Relaxed structures from a DFT study of the aqueous equilibrium [Ru(C3H4N2)(H2O)5]²⁺ + C3H4N2 ⇌ [Ru(C3H4N2)2(H2O)4]²⁺ + H2O; ligand, in any protonation state: imidazole

They can include metastable forms and fragments. Learned potentials proposed many of the starting structures.

A dissolved species (6 C, 16 H, 4 N, 4 O and 1 Ru atoms, charge +2, singlet), relaxed in B3LYP-D4 in a continuum of water:
31
pbc="F F F"
Ru 0.869 -0.099 -0.568
C -0.964 -2.822 2.091
C -0.309 -2.505 0.927
N -0.055 -1.143 0.913
C -0.547 -0.648 2.046
N -1.102 -1.639 2.778
H -1.333 -3.767 2.481
H -0.005 -3.152 0.108
H -0.52 0.394 2.353
C -2.632 2.267 -0.479
C -1.973 1.064 -0.5
N -0.609 1.3 -0.533
C -0.447 2.621 -0.527
N -1.652 3.232 -0.495
H -3.69 2.515 -0.452
H -2.379 0.056 -0.495
H 0.503 3.15 -0.545
O 2.448 -1.616 -0.671
O 1.912 1.041 -2.124
O 1.953 1.03 0.894
O -0.167 -1.202 -2.084
H -1.544 -1.521 3.687
H -1.8 4.239 -0.486
H 3.329 -1.256 -0.866
H 2.563 -2.134 0.142
H 1.317 1.441 -2.778
H 2.542 0.518 -2.645
H 2.574 1.662 0.494
H 2.497 0.477 1.479
H -1.068 -1.472 -1.838
H 0.288 -2.03 -2.308

A dissolved species (6 C, 16 H, 4 N, 4 O and 1 Ru atoms, charge +2, singlet), relaxed in B3LYP-D4 in a continuum of water:
31
pbc="F F F"
Ru -0.746 0.445 -0.618
C 0.684 0.528 3.354
C 0.84 0.652 1.996
N -0.372 0.391 1.38
C -1.244 0.114 2.348
N -0.633 0.189 3.551
H 1.382 0.648 4.178
H 1.728 0.904 1.424
H -2.293 -0.136 2.212
C 2.521 -2.222 -0.88
C 1.329 -1.798 -0.347
N 0.939 -0.635 -0.988
C 1.879 -0.359 -1.89
N 2.847 -1.301 -1.848
H 3.152 -3.078 -0.658
H 0.734 -2.241 0.446
H 1.886 0.491 -2.568
O -1.145 0.583 -2.768
O -2.574 1.609 -0.293
O 0.389 2.257 -0.792
O -1.942 -1.323 -0.472
H -3.349 1.049 -0.119
H -0.795 -0.153 -3.296
H 0.201 2.903 -0.092
H -1.619 -1.968 0.181
H -1.082 0.021 4.45
H 0.213 2.728 -1.624
H -2.524 2.206 0.472
H 3.676 -1.318 -2.439
H -1.993 -1.818 -1.307
H -2.089 0.631 -2.992

A dissolved species (6 C, 16 H, 4 N, 4 O and 1 Ru atoms, charge +2, singlet), relaxed in B3LYP-D4 in a continuum of water:
31
pbc="F F F"
Ru -0.855 0.497 -0.354
C 3.368 0.654 -0.39
C 2.154 0.565 0.245
N 1.147 0.595 -0.705
C 1.742 0.697 -1.892
N 3.083 0.736 -1.732
H 4.386 0.664 -0.01
H 1.937 0.479 1.306
H 1.242 0.745 -2.856
C 0.14 -3.035 1.743
C 0.183 -2.211 0.646
N -0.568 -1.077 0.908
C -1.051 -1.212 2.141
N -0.641 -2.386 2.67
H 0.59 -4.004 1.939
H 0.694 -2.35 -0.302
H -1.685 -0.498 2.661
O -1.194 2.148 -1.75
O -3.021 0.376 -0.022
O -0.715 1.871 1.283
O -1.075 -0.854 -2.003
H -0.466 2.766 1
H -1.94 2.721 -1.509
H -1.197 -0.39 -2.848
H -3.517 1.129 -0.383
H -0.877 -2.726 3.6
H -0.438 2.749 -1.855
H -0.059 1.631 1.959
H -3.277 0.334 0.914
H -1.853 -1.429 -1.917
H 3.763 0.815 -2.486

A dissolved species (6 C, 16 H, 4 N, 4 O and 1 Ru atoms, charge +2, singlet), relaxed in B3LYP-D4 in a continuum of water:
31
pbc="F F F"
Ru -0.991 0.231 0.137
C 1.829 2.207 -2.31
C 0.572 1.73 -2.038
N 0.582 1.128 -0.79
C 1.821 1.239 -0.319
N 2.598 1.887 -1.216
H 2.235 2.734 -3.17
H -0.329 1.775 -2.643
H 2.177 0.867 0.638
C 1.616 -3.082 0.381
C 0.978 -2.076 -0.299
N 0.18 -1.372 0.587
C 0.336 -1.94 1.781
N 1.197 -2.978 1.687
H 2.317 -3.847 0.056
H 1.036 -1.809 -1.351
H -0.146 -1.631 2.705
O -2.727 -0.715 1.086
O -0.434 1.16 1.986
O -1.556 -0.692 -1.715
O -2.291 1.917 -0.386
H -1.833 -1.617 -1.61
H -2.519 -1.42 1.72
H -2.946 2.132 0.298
H -0.194 2.097 1.887
H 1.483 -3.576 2.459
H 3.586 2.098 -1.094
H -3.297 -0.1 1.577
H -2.312 -0.249 -2.136
H -1.821 2.751 -0.555
H -1.148 1.151 2.645

A dissolved species with 12 outer waters (6 C, 40 H, 4 N, 16 O and 1 Ru atoms, charge +2, singlet), relaxed in B3LYP-D4 in a continuum of water:
67
pbc="F F F"
Ru 0.346 0.002 0.263
C 1.46 -0.789 4.265
C 1.745 -0.568 2.94
N 0.559 -0.388 2.25
C -0.423 -0.496 3.14
N 0.089 -0.739 4.367
H 2.099 -0.974 5.124
H 2.708 -0.527 2.441
H -1.485 -0.405 2.932
C 3.287 -2.965 -0.407
C 2.119 -2.516 0.161
N 1.916 -1.202 -0.218
C 2.942 -0.867 -0.999
N 3.789 -1.911 -1.132
H 3.792 -3.926 -0.355
H 1.422 -3.038 0.809
H 3.092 0.101 -1.469
O 0.063 0.382 -1.893
O -1.281 1.412 0.708
O 1.66 1.679 0.545
O -0.994 -1.656 -0.014
H -2.158 0.984 0.801
H 0.206 -0.49 -2.321
H 1.246 2.252 1.233
H -0.895 -2.381 0.663
H -0.456 -0.867 5.217
H 1.701 2.216 -0.279
H -1.058 1.894 1.535
H 4.66 -1.912 -1.689
H -0.798 -2.053 -0.9
H -0.903 0.566 -2.067
O -0.552 5.326 1.216
H -0.719 4.832 0.374
H 0.193 5.914 1.022
O -0.951 -3.546 1.882
H -0.229 -3.399 2.512
H -1.765 -3.228 2.343
O -1.043 3.67 -0.928
H -0.186 3.499 -1.379
H -1.191 2.855 -0.395
O -2.477 -1.515 -4.027
H -3.287 -2.038 -3.932
H -2.624 -0.706 -3.478
O -3.259 -2.498 2.967
H -4.048 -3.045 2.825
H -3.415 -1.7 2.435
O -2.994 3.309 -2.816
H -3.826 3.689 -2.495
H -2.316 3.553 -2.136
O -0.323 -2.276 -2.566
H 0.147 -3.061 -2.882
H -1.105 -2.15 -3.162
O -2.574 0.647 -2.354
H -2.84 1.582 -2.54
H -2.987 0.398 -1.497
O 6.183 -1.856 -2.688
H 6.127 -2.384 -3.501
H 6.965 -2.203 -2.23
O 0.12 2.983 2.42
H -0.081 3.907 2.125
H 0.318 3.027 3.367
O -3.318 -0.287 0.164
H -4.134 -0.754 0.397
H -2.599 -0.964 0.12
O 1.367 2.744 -1.955
H 1.976 3.003 -2.662
H 1.004 1.858 -2.195
